Simulation summary

Calculations on YInSe₂ (R3̄m, #166) with r²SCAN yield a formation energy of -1.51 eV/atom.

With r2SCAN+rVV10, we obtain for Sr₈AgN₄ (R3̄m, #166) a formation energy of -0.65 eV/atom.

With r²SCAN, we obtain for orthorhombic PdSe₂ a formation energy of -0.33 eV/atom.

With r2SCAN+rVV10, we obtain for Sc₇Ni₂Te₂ (Imm2, #44) a formation energy of -0.70 eV/atom.

Calculations on Ni₃Ge₄ (C2/m, #12) with r²SCAN yield a formation energy of -0.19 eV/atom.

With r2SCAN+rVV10, we obtain for NbBO4 (I41/amd) a formation energy of -2.86 eV/atom.

Calculations on Pr₂Zn₃Ge₆ (Cmcm, #63) with r2SCAN+rVV10 yield a formation energy of -0.47 eV/atom.

Calculations on CuZn₂AlS₄ (I4̄, #82) with r2SCAN+rVV10 yield a formation energy of -0.97 eV/atom.

With r2SCAN+U, we obtain for NaNdFeWO₆ (P2₁, #4) a formation energy of -2.55 eV/atom.

With r²SCAN, we obtain for GaTa₃O₉ (Pmc2₁, #26) a formation energy of -2.81 eV/atom.

With HSE06+D3, we obtain for As₂Se₂S (C2/m, #12) a formation energy of -0.11 eV/atom.

With r2SCAN+rVV10, we obtain for AuGe (P63/mmc) (no spin) a formation energy of 0.12 eV/atom.

With PBEsol, we obtain for Hf₂Zr₂O (P4/mmm, #123) a formation energy of -1.15 eV/atom.

With PBEsol, we obtain for chalcopyrite CdSnSb₂ a formation energy of 0.01 eV/atom.

Calculations on Sr₂In₂O₅ (Pbcm, #57) with r²SCAN yield a formation energy of -2.30 eV/atom.

With r²SCAN, we obtain for Y₃Ru₂Cu (P4/mmm, #123) a formation energy of -0.32 eV/atom.

Calculations on Ba₃Sb₂O (Pbam, #55) with r²SCAN yield a formation energy of -1.76 eV/atom.

Calculations on CsCl-type LuAu with r²SCAN yield a formation energy of -0.92 eV/atom.

Calculations on PdAu₄In₂ (I4/mmm, #139) with r²SCAN yield a formation energy of -0.21 eV/atom.

With r2SCAN+rVV10, we obtain for Cd₄SeS₃ (P4̄3m, #215) a formation energy of -0.77 eV/atom.

With r²SCAN, we obtain for Zr₅AgPb₃ (P6₃/mcm, #193) a formation energy of -0.34 eV/atom.

With r²SCAN, we obtain for Fe3Ni2 (I4/mmm) a formation energy of -0.07 eV/atom.

Calculations on ZnPdF6 (R-3) with r²SCAN yield a formation energy of -1.91 eV/atom.

Calculations on La₄Ge₂Cl₃ (P3̄m1, #164) with rev-vdW-DF2 yield a formation energy of -1.65 eV/atom.